| Crystal | Symmetry | Method | Result | experimental value |
|---|---|---|---|---|
| C23H19N3S2 | C2 | r2SCAN+rVV10 shifted to the HSE06 gap | RI at 589 nm (48° from the c axis) 1.80; n (E ∥ b, λ = 589 nm) 1.88; RI at 589 nm (vibration direction 36° from a) 2.07 | - |
| C18H22N4O4 | P-1 | r2SCAN+rVV10 shifted to the HSE06 gap | refractive index at 589 nm for light polarized at 47° to b 1.51; RI at 589 nm (vibration direction 36° from a) 1.82; refractive index at 589 nm for light polarized at 45° to b 1.99 | - |
| K2ZrAs2 | Ibam | r2SCAN+rVV10 shifted to the HSE06 gap | n_a(589 nm) 2.63; n (E ∥ b, λ = 589 nm) 2.49; refractive index along the c axis at 589 nm 1.95 | - |
| ScH2Br | R-3m | r2SCAN+rVV10 shifted to the HSE06 gap | index of refraction at 589 nm for light polarized perpendicular to the c-axis 2.39; refractive index along the c axis at 589 nm 2.50 | - |
| K2Bi8Se13 | C2/m | r2SCAN shifted to the HSE06 gap + spin-orbit coupling | RI at 589 nm (28° from the c axis) 4.29; n (E ∥ b, λ = 589 nm) 4.69; RI at 589 nm (vibration direction 26° from a) 4.76 | - |
| RbTl2UI6 | R3 | r2SCAN+U shifted to the HSE06 gap | index of refraction at 589 nm for light polarized perpendicular to the c-axis 2.06; refractive index along the c axis at 589 nm 2.04 | - |
| CsCu2AtCl2 | P21/m | r2SCAN shifted to the HSE06 gap + spin-orbit coupling | RI at 589 nm (38° from the c axis) 2.03; n (E ∥ b, λ = 589 nm) 2.09; RI at 589 nm (vibration direction 16° from a) 2.19 | - |
| LaAgPoS | R-3m | r2SCAN shifted to the HSE06 gap + spin-orbit coupling | index of refraction at 589 nm for light polarized perpendicular to the c-axis 3.74; refractive index along the c axis at 589 nm 4.00 | - |
| YCu3Te3 | R-3 | r2SCAN shifted to the HSE06 gap | index of refraction at 589 nm for light polarized perpendicular to the c-axis 4.35; refractive index along the c axis at 589 nm 4.41 | - |
| RbBeRhSe3 | Cmcm | r2SCAN shifted to the HSE06 gap | n_a(589 nm) 3.53; n (E ∥ b, λ = 589 nm) 3.26; refractive index along the c axis at 589 nm 3.47 | - |
| C12H13BrO3 | P21 | r2SCAN+rVV10 shifted to the HSE06 gap | RI at 589 nm (32° from the c axis) 1.72; n (E ∥ b, λ = 589 nm) 1.78; RI at 589 nm (vibration direction 22° from a) 1.79 | - |
| C4H8Br4STe | P-1 | r2SCAN+rVV10 shifted to the HSE06 gap | RI at 589 nm (vibration direction 31° from a) 2.36; RI at 589 nm (25° from the c axis) 2.44; refractive index at 589 nm for light polarized at 40° to b 2.52 | - |
| AuInZrTe3 | P21/m | r2SCAN+rVV10 shifted to the HSE06 gap | RI at 589 nm (4° from the c axis) 4.11; n (E ∥ b, λ = 589 nm) 3.89; index of refraction at 589 nm approximately perpendicular to the bc-plane 4.41 | - |
| RbHgRhF6 | P312 | r2SCAN shifted to the HSE06 gap | index of refraction at 589 nm for light polarized perpendicular to the c-axis 1.66; refractive index along the c axis at 589 nm 1.53 | - |
| C8H8Br2O | P21 | r2SCAN+rVV10 shifted to the HSE06 gap | n (E ∥ b, λ = 589 nm) 1.77; RI at 589 nm (vibration direction 41° from a) 1.84; RI at 589 nm (37° from the c axis) 1.96 | - |
| wurtzite CdS | P63mc | r2SCAN+rVV10 shifted to the HSE06 gap | index of refraction at 589 nm for light polarized perpendicular to the c-axis 2.47; refractive index along the c axis at 589 nm 2.48 | refractive index 2.44 (at 630 nm, in the basal plane), refractive index 2.529 (greenockite, at 589 nm, along c) |